Computed values

Calculations on a Mn-on-Al substitution (Mn(Al)) in wurtzite AlN (No. 186) (charge 0, spin 2, about C3v symmetry, nucleus: Al with 4 N at 1.86 to 1.90 Å, 3.13 Å from the atom with the most spin, mean of 6 alike) with PBEsol on HSE06 geometries yield an e²qQ/h of ²⁷Al of 2.20 MHz and a local spin population from Voronoi analysis of 0.017 electrons. Calculations on the F–Ga complex (F(O)–Ga(Al)) in θ-Al₂O₃ (charge 0, spin 1/2, on the Al site with 4 O at a mean 1.77 Å and the O site with 3 Al at a mean 1.83 Å, about Cs symmetry, nucleus: Al with 6 O at 1.82 to 2.02 Å, 3.25 Å from the atom with the most spin, mean of 2 alike) with PBEsol on HSE06 geometries (remark: this charge is never the stable one) yield an e²qQ/h of ²⁷Al of -4.75 MHz and a local spin population from Voronoi analysis of 0.006 electrons.